DFT results

Crystal, Symmetry, Case, Functional, Remark, Result
trigonal ordered K0.5Li1.5S, P-3m1, (0001) surface plane, r2SCAN meta-GGA, -, surface energy 0.41 J/m²
trigonal NSc7, P-3m1, -, r2SCAN meta-GGA, the magnetic order is undecided, magnetic moment 0.50 μB per atom
orthorhombic Ba3MoOSe4, Pnma, -, r2SCAN meta-GGA, -, density 5.24 g/cm³; energy above competing phases 162 meV/atom; cohesive energy 4.66 eV/atom
Mg2Ti3VN6, P2/c, -, r2SCAN meta-GGA, -, density 4.72 g/cm³; energy above competing phases 6 meV/atom; cohesive energy 5.83 eV/atom; states at Fermi level 0.12 per eV per atom